Computed values

PBEsol run on Mg3Zn3SeO5 (R32) finished: average electron effective mass = 0.18 m_e
rev-vdW-DF2 run on LaBiAl2O6 (R3), substitutional lead impurity at the bismuth site, 1 of 4 replaced finished: calculated largest gap near E_F = 2.876 eV, calculated energy separation between the highest filled and lowest empty states = 0.059 eV
r²SCAN run on Ti2V3C4 (C2/m), (0 0 1) face, film 6.3 angstroms in thickness finished: average nearest-neighbor distance = 2.002 Å, slab thickness between the outermost nuclei = 4.786 Å, shortest interatomic distance = 1.964 Å
PET-OMat-S (machine-learned potential) run on BaRhIrSn2 (I-4m2), (1 0 0) face, film 6.7 angstroms in thickness finished: specific surface energy = 0.9 J/m^2
PBEsol run on zinc metasilicate (Ibam), substitutional arsenic impurity at the zinc site, 1 of 8 replaced finished: cell spin magnetic moment = 1 Bohr magnetons, largest local magnetic moment (spin contribution) = 0.292 Bohr magnetons
r²SCAN run on WRh3 (Pmmn), (0 0 1) face, film 14.2 angstroms in thickness finished: work function Φ = 4.9 eV
PBEsol run on SrNi4Sn2, (101) surface slab, with a thickness of about 8 Å finished: calculated band-gap energy = 0.0 eV
HSE06 run on Pd6CuIn5 (C2/m) finished: DOS within ~0.4 eV of E_F = 0.306 states/eV per atom
SOGGA run on Ca2PtPd3Si4 (C222), Al substituting for Si (site 3 of 3), 1 in 12 finished: DOS within ~0.4 eV of E_F = 0.448 states/eV per atom
r²SCAN run on Fe4AsP3Se4 (P1) finished: enthalpy of formation = -0.2 eV per atom
r²SCAN run on KBa2O6I (R-3), neutral interstitial fluorine, 30-atom host supercell finished: calculated largest gap near E_F = 1.861 eV, calculated energy separation between the highest filled and lowest empty states = 1.253 eV
PET-OMat-S (machine-learned potential) run on LaPd2Sn2 (C2/m) finished: V/N = 24 A^3/atom
LDA run on PtPdS4 (P2_1/c), neutral vacancy on the sulfur sublattice (next to 2 Pt and 1 S), 24-atom supercell, elemental reference states (remark: doubtful: it includes the strain energy of another functional's geometry) finished: E_form = 3.5 eV
r²SCAN+rVV10 run on Pt3NiAl4 (P4/mmm), neutral vacancy on the platinum sublattice (8-fold site), 32-atom host supercell finished: DOS within ~0.4 eV of E_F = 0.360 states/eV per atom
r²SCAN run on Fe5Co2Pt2Ni (P4mm), (1 1 0) face, film 7.6 angstroms in thickness finished: work function Φ = 4.8 eV
PBEsol run on Sn2Sb3O10 (C2/m) finished: enthalpy of formation = -1.5 eV per atom
PET-OMat-S (machine-learned potential) run on AcLaS4 (Cm), (0 1 0) face, film 5.2 angstroms in thickness finished: specific surface energy = 0.4 J/m^2
HSE06 run on MgTl2SnTe4 (I-42m), Sb substituting for Sn, 1 in 4 finished: cell spin magnetic moment = 1 Bohr magnetons, largest local magnetic moment (spin contribution) = 0.143 Bohr magnetons
r²SCAN run on boron nitride (P-6m2), substitutional gold impurity at the boron site (site 1 of 2), dopant: Au, 12.5% (remark: doubtful) finished: cell spin magnetic moment = 0.389 Bohr magnetons, largest local magnetic moment (spin contribution) = 0.080 Bohr magnetons
PBEsol run on AgCuIn2Te4 (I-42m), (1 0 0) face, film 6.3 angstroms in thickness finished: valence band maximum below the vacuum level = 4.9 eV
PBEsol run on RbTiSe2, (001) surface slab, ≈8-Å-thick layer, indices in the ordered crystal's lattice basis finished: cell length a = 7.509 Å, cell length b = 12.12 Å, average nearest-neighbor distance = 2.645 Å, geometric thickness (center to center of the outermost atoms) = 6.732 Å
optB88-vdW run on TiTaCN (R3m) (remark: doubtful: it includes the strain energy of another functional's geometry) finished: enthalpy of formation = -1.3 eV per atom
rVV10 run on LaSAt (R-3m), neutral native lanthanum interstitial, 24-atom supercell, elemental reference states finished: E_form = 1.1 eV
BEEF-vdW run on ZrCu2Ga (P6_3/mmc) finished: DOS within ~0.4 eV of E_F = 0.455 states/eV per atom
HSE06 run on Hf3Ge2 (P4/mbm), substitutional palladium impurity at the germanium site, 1 of 12 replaced finished: DOS within ~0.4 eV of E_F = 0.532 states/eV per atom
mBEEF run on YAuSi (Pnma) finished: DOS within ~0.4 eV of E_F = 0.336 states/eV per atom
LDA run on InGa5Se2S4 (Cm), Te substituting for Se (site 2 of 2), 1 in 6 finished: calculated largest gap near E_F = 0.898 eV, calculated energy separation between the highest filled and lowest empty states = 0.898 eV
r²SCAN run on In3Ga5N8 (Pm), neutral vacancy on the nitrogen sublattice (site 6 of 8), 32-atom host supercell finished: average outward breathing displacement of the defect's nearest neighbours = -0.033 Å, max. displacement of host atoms = 0.310 Å
r²SCAN+SOC run on NbW3S7Te (P3m1), neutral vacancy on the sulfur sublattice (site 1 of 7), 36-atom host supercell finished: DOS within ~0.4 eV of E_F = 0.237 states/eV per atom
r²SCAN run on Co4ZnAl5 (P4/mmm), (110) surface, 4.0 Å film finished: DOS within ~0.2 eV of E_F = 0.874 states/eV per atom
OFR2 run on Ta2Ge (I4/mcm) finished: DOS within ~0.4 eV of E_F = 0.595 states/eV per atom
HSE06 run on Ba2SnBiO6 (Fm-3m), neutral vacancy on the tin sublattice, 40-atom host supercell finished: DOS within ~0.4 eV of E_F = 0.000 states/eV per atom